1. LiSc2OsO6 (#14), +1% (001) biaxial strain: DFT-PBEsol volume 10.4 Å³ per atom
2. LaRu2SiP (#107), fixed SrRu2SiP cell: hybrid DFT (HSE06) density of states within about 0.2 eV of the Fermi level 0.334 states/eV per atom